Within r²SCAN, Ti<sub>2</sub>SiAs<sub>3</sub> [P-4m2] (remark: metallic, and in good metals electrons carry most of the heat) is found to have a B/G ratio of 1.70, a longitudinal acoustic velocity of 6.15 km s⁻¹, a shear sound velocity of 3.53 km s⁻¹, a mean acoustic wave velocity of 3.93 km s⁻¹, a Θ<sub>D</sub> of 462 K and a κ<sub>ph</sub>,min of 1.2 W m-1 K-1.

V3As2O9 [P4bm] was studied in r2SCAN+U+rVV10, where its energy separation to the next valence band of the same spin equals 0.00 eV.

Sc<sub>5</sub>Si<sub>2</sub>Se<sub>2</sub> [Cmce] was studied in r²SCAN (remark: metallic, and in good metals electrons carry most of the heat), where its B/G ratio equals 1.66, its longitudinal acoustic velocity equals 6.12 km s⁻¹, its shear sound velocity equals 3.54 km s⁻¹, its mean acoustic wave velocity equals 3.93 km s⁻¹, its Θ<sub>D</sub> equals 436 K and its κ<sub>ph</sub>,min equals 1.0 W m-1 K-1.

Within r2SCAN+rVV10, TlInP<sub>2</sub>Se<sub>6</sub> [P-1] is found to have a calculated band gap of 1.8 eV.

Within r2SCAN+rVV10, C16H11N3 [P-1] is found to have a mean C Bader volume of 10.7 Å3, a mean H Bader volume of 6.5 Å3 and a mean N Bader volume of 15.7 Å3.

AmPO<sub>4</sub> monazite was studied in r²SCAN, where its DOS effective mass m<sub>d</sub>* of the conduction band equals 15 m₀, its 300 K effective density of conduction-band states N<sub>C</sub> equals 1.5e+21 cm^-3, its spacing of the two lowest conduction bands in the spin channel of the CBM equals 0.00 eV, its energy separation to the opposite-spin conduction band minimum equals 2.59 eV, its effective mass (holes) equals 15 m₀ and its hole DOS effective mass equals 9.5 m₀.

Within r2SCAN+rVV10, In2Nb3Se4S2 [P-6m2] is found to have a ρλ figure of merit along the worst transport axis of 115 ×10⁻¹⁶ Ω m².

Within r²SCAN, Tl<sub>2</sub>Mn<sub>2</sub>ZrS<sub>4</sub> [C2/m] is found to have a formation energy per atom of -1.0 eV atom⁻¹.

Within r²SCAN, RuIr<sub>2</sub>Ga<sub>4</sub> [I4/mmm] is found to have an interband contribution to ε<sub>2</sub> at 0.5 eV of 59, an interband contribution to ε<sub>2</sub> at 0.75 eV of 45, an interband contribution to ε<sub>2</sub> at 1 eV of 42, an interband contribution to ε<sub>2</sub> at 1.25 eV of 25, an interband contribution to ε<sub>2</sub> at 1.5 eV of 14 and an interband contribution to ε<sub>2</sub> at 2 eV of 29.

Nb<sub>2</sub>O<sub>5</sub> [P-1] was studied in r²SCAN, where its energy separation between the two highest valence bands equals 0.01 eV.

ScRhGa<sub>5</sub> [P4/mmm] was studied in r²SCAN, where its bulk modulus equals 104 GPa.

NiAuSn<sub>4</sub> [P4/mmm] was studied in r²SCAN, where its average volume per atom equals 23 Å^3/atom.

Li2ScSbO [P4/mmm] was studied in r²SCAN, where its mean Li Bader volume equals 3.4 Å3, its mean Sc Bader volume equals 10.7 Å3, its mean Sb Bader volume equals 41.4 Å3 and its mean O Bader volume equals 15.8 Å3.

FrCe<sub>2</sub>Br<sub>8</sub> [P-1] was studied in HSE, where its calculated smallest direct band-gap energy E<sub>g</sub>,dir equals 0.31 eV.

Au3Cd [I4/mmm] was studied in r²SCAN, where its interband contribution to ε<sub>2</sub> at 3 eV equals 7.9 and its interband contribution to ε<sub>2</sub> at 5 eV equals 3.9.

Rb2Ag2PaTe4 [C2/m] was studied in r2SCAN+rVV10, where its number of electrons in occupied 4p states per Rb atom equals 6.0, its centroid of the occupied Rb 4p PDOS (E<sub>VBM</sub> = 0) equals -11.89 eV, its number of electrons in occupied 4d states per Ag atom equals 9.9, its centroid of the occupied Ag 4d PDOS (E<sub>VBM</sub> = 0) equals -4.40 eV, its number of electrons in occupied 6d states per Pa atom equals 2.5 and its number of electrons in occupied 5f states per Pa atom equals 1.9.